Computed values

CdZrSi2O7 [#5], ε = -4.5% along [100], all other strain components zero by BEEF-vdW -> calculated E_g 4.1 eV
KAl2TaO6 [#148] by HSE06 (remark: doubtful) -> directional harmonic mean hole mass ⟨1/m_h*⟩⁻¹ 2.165 mₑ